Formula, System, Method, E_el(doublet) − E_el(quartet) [eV]
gaseous Co(acac)(CO)⁺, "quartet, cation of: (acetylacetonato)(carbonyl)cobalt", r2SCAN-D4//ωB97X-D3(BJ), 0.11
gaseous MoCl4(NCMe)⁻, "quartet, anion of: (acetonitrile)tetrachloromolybdenum", r2SCAN-D4//ωB97X-D3(BJ), 0.15